Calculated properties

low-density a-InGaZnO4 model with ρ = 5.53 g·cm⁻³, 24 In atoms, melt-quench model no. 6, without defects by r2SCAN (remark: not checked against measurements; a learned potential made the glass) → mean initial-state ΔE_B(In 1s) for the 3 sites with In–O coordination number 4 (zero at the mean of all In sites) 0.10 eV, mean initial-state ΔE_B(In 1s) for the 11 sites with In–O coordination number 5 (zero at the mean of all In sites) 0.00 eV, mean initial-state ΔE_B(In 1s) for the 10 sites with In–O coordination number 6 (zero at the mean of all In sites) -0.03 eV
amorphous In-Ga-Zn oxide (In:Ga:Zn = 3:1:2), 36 In atoms, defect-free, quenched sample 7 by r2SCAN (remark: not checked against measurements; a learned potential made the glass) → mean initial-state ΔE_B(In 1s) for the 13 sites with In–O coordination number 5 (zero at the mean of all In sites) 0.18 eV, mean initial-state ΔE_B(In 1s) for the 22 sites with In–O coordination number 6 (zero at the mean of all In sites) -0.12 eV